We ran r2SCAN+SOC on Al$_{6}$Ge$_{2}$Rh (P$\bar{6}$2m, no. 189) and found that its DOS within ~0.2 eV of E$_{F}$ is 0.174 states/eV per atom.
We ran DFT (r2SCAN) on a (010) film of Ni3AsS (about 13 Å thick (on the ordered crystal's own axes)) and found that its DOS within ~0.2 eV of E$_{F}$ is 0.735 states/eV per atom.